Within ωB97M-V without VV10//ωB97X-D3(BJ), gaseous Fe(C2H4)(CO)3 (name: tricarbonyl(ethylene)iron) (remark: a ground state's spin is unsure) is found to have a net dipole moment of 2.57 D.

Within rev-vdW-DF2, atomic H adsorbed on Mo(321) precovered with 16.2 Si per nm² (1.11 nm² cell) is found to have a q_ads (Bader) of -0.61 e, an adsorption-induced work function shift Δφ of -0.09 eV and a wavenumber of the stiffest harmonic adsorbate mode of 2041 cm⁻¹.

[Mn(NO3)(OH)(H2O)4] in aqueous solution (octahedral, sextet, ligand bound by 1 O; ligand, in any protonation state: nitrate) was studied in ωB97M-V/SMD//B3LYP-D4 with no outer waters, where its WBI(Mn–O_ligand) equals 0.12, its Wiberg index for the manganese–hydroxide bond equals 0.34 and its Mn–O(water) Wiberg bond order equals 0.13.

Within RPBE//rev-vdW-DF2, the surface reaction W(OH)F4_ads → WF4_ads + OH_ads over W(110) is found to have an ETS − EIS, with the adsorbed reactant as initial state of 0.21 eV.

Within scalar-relativistic Hartree-Fock, an isolated pair of neutral K and W atoms (lowest electronic state found, relative to the separate atoms) (remark: not checked against measurements) is found to have an interatomic potential at 0.7 Å of 614.6 eV, an interatomic potential at 0.8 Å of 375.2 eV and an interatomic potential at 0.9 Å of 234.9 eV.

the reaction Al(CH3)2(Cp)* → Al(CH3)(Cp)* + CH3* on Al-terminated θ-CuAl2(001) was studied in harmonic transition-state theory on rev-vdW-DF2 (remark: this method missed its lab check on barriers; a bond is so stretched that an adsorbate may be little more than its pieces), where its lg(k_rev/s⁻¹) at 300 °C, site-normalised, unit coverages equals 8.4.

Within r²SCAN, vacant O site near the boundary between non-crystalline Al2O3 and non-crystalline InGaZn4O7 (at a depth of 6.4 Å in amorphous InGaZn4O7 from interface 1) (remark: one site in one model; shallow levels aren't counted; a lower structure may be missing) is found to have a stable charge state at the VBM of amorphous InGaZn4O7 of 2 e and an equilibrium charge state at EF = EC in a-InGaZn4O7 of 0.00 e.

A Hf atom (in C2H8HfInO3; bonded to 3 O, and to 2 O of the surface) of the adsorbed product of the step Hf-O-H* + InMe3 → Hf-O-InMe2* + CH4 (earlier: HfCl4 binds at O-H and loses Cl as HCl, then H2O replaces the grafted group's Cl with OH, releasing HCl (three times)) on (101)-oriented α-cristobalite SiO2 with a single-silanol surface concentration of 4.9 × 10¹⁴ cm⁻² (0.61 nm⁻² coverage) was studied in HSE06 ΔSCF on r²SCAN+rVV10 geometries (remark: its lab check passed, but had no case like this; its calibration, in a metal, may not carry over; the product may have lower forms; less sure for a transition metal in a compound), where its Hf 4f7/2 XPS binding energy referred to the vacuum level of the surface before adsorption and calibrated to a single measured peak equals 22.48 eV.